methylated amorphous SiO2 (a model of SiOCH), with 2.8 Si-CH3 and 1.4 OH per nm², (1,3-cyclohexadiene)(p-cymene)ruthenium adsorbed on a full inhibitor layer of acetic acid (bound by AcOH + OH* → C2H3O2* + H2O; 0.7 per nm²), 1.45 nm² cell by transition-state theory on ωB97M-V//r²SCAN+rVV10 (remark: not checked against measurements; one patch of a glass that a learned potential made; the slab may have a lower form; with estimated vibrations) → Arrhenius activation energy of molecular desorption (250 °C) 0.78 eV, log10 of the rate constant of molecular desorption in s⁻¹ (150 °C) 9.7, log10 of the rate constant of molecular desorption in s⁻¹ (250 °C) 11.5, log10 of the rate constant of molecular desorption in s⁻¹ (350 °C) 12.6
hydroxylated monoclinic ZrO₂ (-111) surface with a bridging OH density of 4.5 nm⁻², H2O adsorbed on a full inhibitor layer of butylphosphonic acid (bound by BuPO3H2 + OH* → PC4H10O3* + H2O; 4.5 per nm²), 1.33 nm² supercell by transition-state theory on ωB97M-V//r²SCAN+rVV10 (remark: r2SCAN+rVV10 missed its lab check on layers' densities and losses; the reference surface relaxed to a lower form) → Arrhenius activation energy of molecular desorption (250 °C) 0.29 eV, log10 of the rate constant of molecular desorption in s⁻¹ (150 °C) 11.4, log10 of the rate constant of molecular desorption in s⁻¹ (250 °C) 12.1, log10 of the rate constant of molecular desorption in s⁻¹ (350 °C) 12.5, log10 of the rate constant of molecular desorption in s⁻¹ (450 °C) 12.8
bare Cu(111), methoxo(methyl)bis(methylcyclopentadienyl)hafnium adsorbed on a full inhibitor layer of ethanol (bound by EtOH → C2H5O* + ½ H2; 4.7 per nm²), less one molecule per cell,, 1.48 nm² cell by transition-state theory on r²SCAN+rVV10 (remark: not checked against measurements; the inhibitors move aside, over an unknown barrier; with estimated vibrations) → Arrhenius activation energy of molecular desorption (250 °C) 0.84 eV, log10 of the prefactor of molecular desorption in s⁻¹ (250 °C) 18.8, log10 of the rate constant of molecular desorption in s⁻¹ (150 °C) 8.8, log10 of the rate constant of molecular desorption in s⁻¹ (250 °C) 10.7, log10 of the rate constant of molecular desorption in s⁻¹ (350 °C) 12.0
clean (0001) facet of Ru, HfCl4 adsorbed, 1.01 nm² supercell by transition-state theory on rev-vdW-DF2//r²SCAN+rVV10 (remark: this method missed its lab check on desorption) → Arrhenius activation energy of molecular desorption (250 °C) 2.29 eV, log10 of the rate constant of molecular desorption in s⁻¹ (150 °C) -10.2, log10 of the rate constant of molecular desorption in s⁻¹ (250 °C) -5.0, log10 of the rate constant of molecular desorption in s⁻¹ (350 °C) -1.4, log10 of the rate constant of molecular desorption in s⁻¹ (450 °C) 1.1
amorphous Al2O3 with 7.2 OH per nm², MoOF4 adsorbed, 1.11 nm² cell by transition-state theory on ωB97M-V//r²SCAN+rVV10 (remark: not checked against measurements; one patch of a glass that a learned potential made; the reference surface relaxed to a lower form; the slab has a lower form) → Arrhenius activation energy of molecular desorption (250 °C) 1.93 eV, log10 of the rate constant of molecular desorption in s⁻¹ (150 °C) -5.5, log10 of the rate constant of molecular desorption in s⁻¹ (250 °C) -1.0, log10 of the rate constant of molecular desorption in s⁻¹ (350 °C) 1.9, log10 of the rate constant of molecular desorption in s⁻¹ (450 °C) 4.0
clean (110) facet of W, bis(ethylbenzene)molybdenum adsorbed on a full inhibitor layer of pyridine (bound by pyridine → C5H4N* + ½ H2; 4.7 per nm²), less one molecule per cell,, 1.48 nm² supercell by transition-state theory on r²SCAN+rVV10 (remark: not checked against measurements; a structure isn't fully relaxed; with estimated vibrations) → Arrhenius activation energy of molecular desorption (250 °C) 1.27 eV, log10 of the prefactor of molecular desorption in s⁻¹ (250 °C) 18.4, log10 of the rate constant of molecular desorption in s⁻¹ (150 °C) 3.3, log10 of the rate constant of molecular desorption in s⁻¹ (250 °C) 6.2, log10 of the rate constant of molecular desorption in s⁻¹ (350 °C) 8.2
amorphous HfO2 with 6.7 OH per nm², (cyclopentadienyl)tris(dimethylamido)hafnium adsorbed on a full inhibitor layer of butylamine (bound by BuNH2 + OH* → C4H10N* + H2O; 4.2 per nm²), 1.19 nm² cell by transition-state theory on HSE06-D3(BJ)//r²SCAN+rVV10 (remark: not checked against measurements; one patch of a glass that a learned potential made; with estimated vibrations) → Arrhenius activation energy of molecular desorption (250 °C) 0.73 eV, log10 of the rate constant of molecular desorption in s⁻¹ (150 °C) 10.4, log10 of the rate constant of molecular desorption in s⁻¹ (250 °C) 12.1
amorphous Si₃N₄ film surface with NH₂ and NH site densities of 4.3 and 4.3 nm⁻², respectively, MoF6 adsorbed on a full inhibitor layer of acetic acid (bound by AcOH + NH2* → C2H3O2* + NH3; 4.3 per nm²), 1.16 nm² supercell by transition-state theory on rev-vdW-DF2//r²SCAN+rVV10 (remark: not checked against measurements; one patch of a glass that a learned potential made; the slab has a lower form; with estimated vibrations) → Arrhenius activation energy of molecular desorption (400 °C) 0.30 eV, log10 of the rate constant of molecular desorption in s⁻¹ (250 °C) 12.4, log10 of the rate constant of molecular desorption in s⁻¹ (400 °C) 13.1
clean (110) facet of Mo, Mo(C6H6)2 adsorbed, 1.12 nm² supercell by transition-state theory on r²SCAN+rVV10 (remark: a structure isn't fully relaxed; crowded by its periodic images; the adsorbed molecule has a nearly broken bond) → Arrhenius activation energy of molecular desorption (250 °C) 4.64 eV, log10 of the prefactor of molecular desorption in s⁻¹ (250 °C) 17.9, log10 of the rate constant of molecular desorption in s⁻¹ (150 °C) -37.4, log10 of the rate constant of molecular desorption in s⁻¹ (250 °C) -26.8, log10 of the rate constant of molecular desorption in s⁻¹ (350 °C) -19.6, log10 of the rate constant of molecular desorption in s⁻¹ (450 °C) -14.5
clean (111) facet of Pt, butanal adsorbed, 1.07 nm² supercell by transition-state theory on optB88-vdW//r²SCAN+rVV10 (remark: not checked against measurements; its electronic state is in doubt) → Arrhenius activation energy of molecular desorption (250 °C) 0.64 eV, log10 of the rate constant of molecular desorption in s⁻¹ (150 °C) 10.7, log10 of the rate constant of molecular desorption in s⁻¹ (250 °C) 12.2
bare TiN(100) slab, MoCl5 adsorbed on a full inhibitor layer of methanethiol (bound by MeSH → CH3S* + ½ H2; 6.2 per nm²), less one molecule per cell,, 1.78 nm² supercell by transition-state theory on rev-vdW-DF2//r²SCAN+rVV10 (remark: not checked against measurements; it binds more strongly between the inhibitors; its electronic state is in doubt; the adsorbed precursor is ionized, so this holds only at about one per cell; with estimated vibrations) → Arrhenius activation energy of molecular desorption (400 °C) 0.98 eV, log10 of the rate constant of molecular desorption in s⁻¹ (250 °C) 7.3, log10 of the rate constant of molecular desorption in s⁻¹ (400 °C) 9.5, log10 of the rate constant of molecular desorption in s⁻¹ (550 °C) 10.8
bare Co(0001), Mo(C6H6)2 adsorbed, 0.84 nm² cell by transition-state theory on rev-vdW-DF2//r²SCAN+rVV10 (remark: this method missed its lab check on desorption; a structure isn't fully relaxed; crowded by its periodic images; the adsorbed molecule has a nearly broken bond) → Arrhenius activation energy of molecular desorption (250 °C) 2.17 eV, log10 of the rate constant of molecular desorption in s⁻¹ (150 °C) -9.0, log10 of the rate constant of molecular desorption in s⁻¹ (250 °C) -4.0, log10 of the rate constant of molecular desorption in s⁻¹ (350 °C) -0.7, log10 of the rate constant of molecular desorption in s⁻¹ (450 °C) 1.7
a-InGaZnO₄ with an OH site density of 6.9 sites/nm², HfCl4 adsorbed on a full inhibitor layer of butanethiol (bound by BuSH + OH* → C4H9S* + H2O; 5.2 per nm²), less one molecule per cell,, 1.16 nm² supercell by transition-state theory on optB88-vdW//r²SCAN+rVV10 (remark: not checked against measurements; one patch of a glass that a learned potential made; the slab has a lower form; with estimated vibrations) → Arrhenius activation energy of molecular desorption (250 °C) 0.95 eV, log10 of the rate constant of molecular desorption in s⁻¹ (150 °C) 7.6, log10 of the rate constant of molecular desorption in s⁻¹ (250 °C) 9.8, log10 of the rate constant of molecular desorption in s⁻¹ (350 °C) 11.3
Cu₂O(100) with 5.6 bridging OH/nm² (model of native copper oxide), acetylacetone (enol) adsorbed, 1.43 nm² supercell by transition-state theory on optB88-vdW//r²SCAN+rVV10 (remark: not checked against measurements) → Arrhenius activation energy of molecular desorption (250 °C) 0.82 eV, log10 of the rate constant of molecular desorption in s⁻¹ (150 °C) 8.0, log10 of the rate constant of molecular desorption in s⁻¹ (250 °C) 9.9, log10 of the rate constant of molecular desorption in s⁻¹ (350 °C) 11.1, log10 of the rate constant of molecular desorption in s⁻¹ (450 °C) 12.0
native oxide of Co metal (wurtzite CoO(0001) model, 5.7 bridging OH groups per nm²), pyridine adsorbed, 1.40 nm² supercell by transition-state theory on r²SCAN+rVV10 (remark: not checked against measurements; includes a rearrangement of the surface) → Arrhenius activation energy of molecular desorption (250 °C) 1.12 eV, log10 of the prefactor of molecular desorption in s⁻¹ (250 °C) 16.8, log10 of the rate constant of molecular desorption in s⁻¹ (150 °C) 3.5, log10 of the rate constant of molecular desorption in s⁻¹ (250 °C) 6.0, log10 of the rate constant of molecular desorption in s⁻¹ (350 °C) 7.7, log10 of the rate constant of molecular desorption in s⁻¹ (450 °C) 9.0
AlN(0001) with a mixed 3:1 NH₂:NH₃ termination, one group on every top Al atom, MoO2Cl2 adsorbed, 1.00 nm² supercell by transition-state theory on optB88-vdW//r²SCAN+rVV10 (remark: not checked against measurements; includes a surface proton's move; the polar slab has an unscreened field) → Arrhenius activation energy of molecular desorption (250 °C) 0.67 eV, log10 of the rate constant of molecular desorption in s⁻¹ (150 °C) 11.3, log10 of the rate constant of molecular desorption in s⁻¹ (250 °C) 12.9
a-TiO₂ with an OH site density of 4.1 sites/nm², bis(ethylbenzene)molybdenum adsorbed, 1.46 nm² supercell by transition-state theory on HSE06-D3(BJ)//r²SCAN+rVV10 (remark: not checked against measurements; an electron probably moves on adsorption; one patch of a glass that a learned potential made; the adsorbed molecule is an ion) → Arrhenius activation energy of molecular desorption (250 °C) 1.90 eV, log10 of the rate constant of molecular desorption in s⁻¹ (150 °C) -4.2, log10 of the rate constant of molecular desorption in s⁻¹ (250 °C) 0.1, log10 of the rate constant of molecular desorption in s⁻¹ (350 °C) 3.1, log10 of the rate constant of molecular desorption in s⁻¹ (450 °C) 5.2
bare Si(100) in the p(2×2) buckled-dimer reconstruction, PCl3 adsorbed, 1.18 nm² supercell by transition-state theory on optB88-vdW//r²SCAN+rVV10 (remark: not checked against measurements) → Arrhenius activation energy of molecular desorption (250 °C) 0.86 eV, log10 of the rate constant of molecular desorption in s⁻¹ (150 °C) 6.6, log10 of the rate constant of molecular desorption in s⁻¹ (250 °C) 8.6, log10 of the rate constant of molecular desorption in s⁻¹ (350 °C) 9.9, log10 of the rate constant of molecular desorption in s⁻¹ (450 °C) 10.8